HfNbCrN3 in P3m1 by MACE-MPA-0 (machine-learned potential) → elastic constant C44 132.2 GPa, Poisson's ratio (Hill average) 0.319, longitudinal speed of sound in a polycrystal 6.469 km/s, transverse speed of sound in a polycrystal 3.338 km/s, elastic Debye temperature 512.2 K
Ti2TaAlC2 in P63mc by MACE-MPA-0 (machine-learned potential) → elastic constant C44 123.2 GPa, Poisson's ratio (Hill average) 0.221
InGaAlAs3 in No. 156 by MACE-MPA-0 (machine-learned potential) → elastic constant C44 22.57 GPa, Poisson's ratio (Hill average) 0.306, Vickers hardness (empirical estimate) 4.104 GPa
Zr2VN3 in No. 164 by PET-OMat-S (machine-learned potential) → elastic constant C44 161.3 GPa, Poisson's ratio (Hill average) 0.275